Calculated properties

isolated Ir adatom at an Zn-alloyed A-type step edge on Ir(111) (Zn in alternate edge sites) / r2SCAN+rVV10 (remark: this method missed its lab check on metal adatoms; the added element's arrangement is assumed; one such structure, met by chance) / adsorption energy relative to the gas-phase atom after incorporation into or restructuring of the surface: -8.029 eV
single W adatom on uncoated InP(110) / r2SCAN+rVV10 (remark: this method missed its lab check on metal adatoms; one such structure, met by chance) / adsorption energy relative to the gas-phase atom after incorporation into or restructuring of the surface: -4.949 eV
single Ru adatom at a square-microfacet (A-type) step on the Cu(111) surface / r2SCAN+rVV10 (remark: this method missed its lab check on metal adatoms; one such structure, met by chance) / adsorption energy relative to the gas-phase atom after incorporation into or restructuring of the surface: -4.887 eV
single Mo adatom on Mo(110), with half a layer of O in threefold hollows (2×1) / r2SCAN+rVV10 (remark: this method missed its lab check on metal adatoms; one such structure, met by chance) / adsorption energy relative to the gas-phase atom after incorporation into or restructuring of the surface: -3.801 eV
isolated Rh adatom at an Sb-alloyed A-type step edge on Rh(111) (Sb in alternate edge sites) / GGA-PBEsol (remark: the same calculation in r2SCAN+rVV10 missed its lab check on metal adatoms; the added element's arrangement is assumed; one such structure, met by chance) / adsorption energy relative to the gas-phase atom after incorporation into or restructuring of the surface: -6.832 eV
lone Mo adatom on the In-alloyed Co(0001) surface, with In in 25% of top-layer sites / RPBE (remark: the same calculation in r2SCAN+rVV10 missed its lab check on metal adatoms; the added element's arrangement is assumed; one such structure, met by chance) / adsorption energy relative to the gas-phase atom after incorporation into or restructuring of the surface: -4.747 eV
Mn/W<sub>2</sub>N(001) (single adatom, clean surface, tetragonal β-Mo<sub>2</sub>N structure type) / rev-vdW-DF2 (remark: the same calculation in r2SCAN+rVV10 missed its lab check on metal adatoms; the surface is metastable, as it has a lower form; one such structure, met by chance) / adsorption energy relative to the gas-phase atom after incorporation into or restructuring of the surface: -3.888 eV
adsorbed F monomer on graphene / r2SCAN+rVV10 (remark: not checked against measurements; one such structure, met by chance) / adsorption energy relative to the gas-phase atom after incorporation into or restructuring of the surface: -1.543 eV
single Mo adatom on one layer of pseudomorphic Cu on Ru(0001) / r2SCAN+rVV10 (remark: this method missed its lab check on metal adatoms; the added element's arrangement is assumed; one such structure, met by chance) / adsorption energy relative to the gas-phase atom after incorporation into or restructuring of the surface: -4.764 eV
one Mo adatom at the triangular-microfaceted B step of the Al(111) surface / r2SCAN+rVV10 (remark: this method missed its lab check on metal adatoms; functionals disagree on its spin; one such structure, met by chance) / adsorption energy relative to the gas-phase atom after incorporation into or restructuring of the surface: -5.399 eV
C/Ti(0001) (single adatom) / GGA-PBEsol (remark: not checked against measurements; the program warned about an electronic state; one such structure, met by chance) / adsorption energy relative to the gas-phase atom after incorporation into or restructuring of the surface: -9.751 eV
lone Ru adatom on the Au-alloyed W(110) surface, with Au in 25% of top-layer sites / r2SCAN+rVV10 (remark: this method missed its lab check on metal adatoms; the added element's arrangement is assumed; one such structure, met by chance) / adsorption energy relative to the gas-phase atom after incorporation into or restructuring of the surface: -7.677 eV
single Ru adatom at a square-microfacet (A-type) step on the Pt(111) surface / GGA-PBEsol (remark: the same calculation in r2SCAN+rVV10 missed its lab check on metal adatoms; one such structure, met by chance) / adsorption energy relative to the gas-phase atom after incorporation into or restructuring of the surface: -6.681 eV